Simulation summary

cubic Si in Fd-3m, shear plane (111), shear direction [1-10], remaining stresses zero | DFT (PBEsol) (remark: the same calculation in r2SCAN missed its lab check) | ideal shear strength (ISS) taken as the first peak in true stress 7.64 GPa
cubic Ir in Fm-3m, shear plane (001), shear direction [110], remaining stresses zero | RPBE (remark: the same calculation in r2SCAN missed its lab check; in r2SCAN an instability sets in before the peak) | ideal shear strength (ISS) taken as the first peak in true stress 29.1 GPa
tetragonal MoSi2 in I4/mmm, C11b crystal, shear plane (110), shear direction [1-11], cell otherwise free to relax | r2SCAN meta-GGA (remark: this method missed its lab check) | ideal shear strength (ISS) taken as the first peak in true stress 31.3 GPa | ratio of ideal shear strength to shear modulus 0.160
AlN in P63mc, wurtzite structure, in shear on (0001) along [1-100], other stresses relaxed | HSE06 on r2SCAN geometries (remark: the same calculation in r2SCAN missed its lab check) | ideal shear strength (estimated at the r2SCAN peak strain) 21.5 GPa
hexagonal GaN in P6_3mc, wurtzite, (11-22)[-1-123] shear, all other stress components relaxed | HSE06 on r2SCAN geometries (remark: the same calculation in r2SCAN missed its lab check) | ideal shear strength (estimated at the r2SCAN peak strain) 21.6 GPa
InP in F-43m, ordered alloy with Ga on 1 of 4 In sites, neutral In3GaP4 supercell, space group P-43m, (111)[11-2] shear, all other stress components relaxed | HSE06 on r2SCAN geometries (remark: not checked against measurements; earlier instabilities weren't tested) | ideal shear strength (estimated at the r2SCAN peak strain) 5.86 GPa
rhombohedral Al2O3 in R-3c, corundum lattice, sheared along [1-100] on the (11-20) plane, remaining stresses kept at zero | HSE06 on r2SCAN geometries (remark: the same calculation in r2SCAN missed its lab check; in r2SCAN an instability sets in before the peak) | ideal shear strength (estimated at the r2SCAN peak strain) 19.9 GPa
Ni in Fm-3m, in shear on (110) along [1-10], other stresses relaxed | RPBE (remark: the same calculation in PBEsol missed its lab check) | ideal shear strength (ISS) taken as the first peak in true stress 6.29 GPa
monoclinic Ga2O3 in C2/m, monoclinic β-gallia structure with a > c > b and β = 104°, sheared along [010] on (100), all other stresses zero | HSE06 on r2SCAN geometries (remark: the same calculation in r2SCAN missed its lab check; the functionals may not fail in the same way; in r2SCAN an instability sets in before the peak) | ideal shear strength (estimated at the r2SCAN peak strain) 14.0 GPa
cubic GaAs in F-43m, shear plane (111), shear direction [-1-12], remaining stresses zero | RPBE (remark: the same calculation in r2SCAN missed its lab check) | ideal shear strength (ISS) taken as the first peak in true stress 8.13 GPa
hexagonal ZnO in P6_3mc, wurtzite, (11-20)[0001] shear, all other stress components relaxed | RPBE (remark: the same calculation in r2SCAN missed its lab check; in r2SCAN an instability sets in before the peak) | ideal shear strength (ISS) taken as the first peak in true stress 10.7 GPa
cubic Au in Fm-3m, shear plane (110), shear direction [001], remaining stresses zero | RPBE (remark: the same calculation in r2SCAN missed its lab check; in r2SCAN an instability sets in before the peak) | ideal shear strength (ISS) taken as the first peak in true stress 1.96 GPa
cubic Rh in Fm-3m, shear plane (111), shear direction [1-10], remaining stresses zero | RPBE (remark: the same calculation in r2SCAN missed its lab check) | ideal shear strength (ISS) taken as the first peak in true stress 12.7 GPa
Ge in Fd-3m, ordered alloy with Sn on 1 of 2 Ge sites, neutral GeSn cell of symmetry F-43m, in shear on (111) along [11-2], other stresses relaxed | HSE06 on r2SCAN geometries (remark: not checked against measurements; a rough estimate, from a coarse k-mesh; earlier instabilities weren't tested) | ideal shear strength (estimated at the r2SCAN peak strain) 4.29 GPa
tetragonal BaTiO3 in P4mm, tetragonal perovskite structure, in shear on (001) along [010], other stresses relaxed | DFT (PBEsol) (remark: the same calculation in r2SCAN missed its lab check; in r2SCAN the structure is unstable, or nearly so, even before it's strained; earlier instabilities weren't tested) | ideal shear strength (ISS) taken as the first peak in true stress 10.4 GPa
cubic Al in Fm-3m, (111)[11-2] shear superimposed on a constant hydrostatic tensile stress of 2 GPa, other stress components relaxed, stress and strain relative to the hydrostatic state | DFT (PBEsol) (remark: not checked against measurements; in r2SCAN an instability sets in before the peak) | ideal shear strength (ISS) taken as the first peak in true stress 2.99 GPa | shear strain (engineering) at peak stress 19.6 %